Computed values

1. Ag diffusion along the Σ5 (310)[001] symmetric tilt grain boundary in fcc Cu: DFT (r2SCAN) (remark: this method missed its lab check) segregation energy, E_seg, with respect to the most stable bulk site in Cu (negative for attraction) -0.79 eV